DFT results

tetragonal Ca2CuO2Cl2 in #139 was studied in r2SCAN+rVV10, where its elongation ratio of the Wulff shape equals 1, its flatness of the Wulff construction equals 3.72, its proportion of the equilibrium particle surface occupied by the dominant facet type equals 64 %, its mean surface energy of the equilibrium morphology equals 0.50 J/m2, its formation energy of a 5 nm nanoparticle equals -2.324 eV atom⁻¹ and its particle sphericity from the Wulff construction equals 0.70.